DFT results

Task: estimate the r2SCAN meta-GGA result for a slab model of the (001) surface of intermetallic Ta3Mo4 (~11 Å thick ({100} of the parent cubic lattice), outermost Mo replaced by W).
Answer: work function 4.19 eV

Task: estimate the DFT-LDA result for a (110) film of Sc4Ru3Si (about 9 Å thick (on the ordered crystal's own axes), with Ir for the outermost Ru).
Answer: work function 4.43 eV